First-principles data

compound  system  method  remark  IIR per cell (E ⊥ surface) [km/mol]
α-cristobalite SiO2(101) slab bearing 4.9 single silanols (≡Si-OH) per square nanometer of surface  band of the torsion of OH bonded to Si (mixed with the bend of OH bonded to Hf; one mode per cell) at the reacting site after the step O-Hf(C5H5)(OH)2* + H2O → O-Hf(OH)3* + CpH (earlier: HfCp(NMe2)3 binds at O-H and loses NMe2 as HNMe2, then H2O replaces the grafted group's NMe2 with OH, releasing HNMe2 (twice)), simulation cell of 1.6 nm²  rev-vdW-DF2  not checked against measurements; the product may have lower forms  2.4
β-Si3N4(0001) with 6.0 NH2 and 6.0 NH per nm²  band of the Si-C stretch of CH3 bonded to Si (mixed with the skeletal bend at Si bonded to C and three N; symmetric Si-N stretch of NH bonded to two Si; the higher in wavenumber of 2 such; one mode per cell) at the reacting site after the step N-H* + SiMe2(NMe2)2 → N-SiMe(NMe2)2* + CH4, 1.5 nm² cell  DFT-PBEsol  not checked against measurements; the product may have lower forms  0.6